DFT results

| crystal | system | method | remark | result |
|---|---|---|---|---|
| AlInN2(100) [Pmc2_1] [wurtzite (11-20)]/LaYO3(110) [Pnma] | - | r2SCAN+rVV10 | - | work of separation 2.43 J/m²; minimum interfacial distance 1.77 Å; interface dipole 2.82 eV |
| Pt(111) on BaO(001) | - | r2SCAN+rVV10 | this method failed a lab check: a work of adhesion's change between two substrates | work of separation 1.18 J/m²; Wad (capped at 2γ_metal) 1.18 J/m²; Young contact angle θY 116 degrees |
| Rh(001) on ZnO(10−10) | - | r2SCAN+rVV10 | - | interfacial distance 1.98 Å |
| InGaAs2(100) [P-4m2] [zincblende (110)]/Rb2CaH4(001) [I4/mmm] | - | r2SCAN+rVV10 | - | work of separation 0.41 J/m²; minimum interfacial distance 1.80 Å; interface dipole 2.43 eV |
| Cmcm NiB(111) on F-43m ZnS(110) | - | r2SCAN+rVV10 | this method failed a lab check: work of separation | work of separation 0.84 J/m² |
| Cl as an interstitial at the interface of PtSi(110) on Si0.5Ge0.5(111) | 0.63×10¹⁴ per cm² | r2SCAN meta-GGA | the Fermi level reaches a band edge; an idealized interface; this method failed its lab check | ΔΦBn (doped − undoped) 0.00 eV |
| Te(10-10) [P3_121] deposited on YCrO3(100) [Pnma] | - | r2SCAN+rVV10 with HSE06 band edges | - | ΔEv (Te relative to YCrO3) 1.88 eV; ΔEc (Te relative to YCrO3) -2.14 eV |
| YCu5 on GaN(10-10) | - | r2SCAN meta-GGA | - | specific interfacial energy 0.52 J/m² |